DFT results

Task: estimate the vdW-DF3-opt2 result for Mo5NbW2 in No. 115 (remark: doubtful).
Answer: E_mix (ref. Nb3W and Mo3W, both Pm-3n) -16.69 meV/atom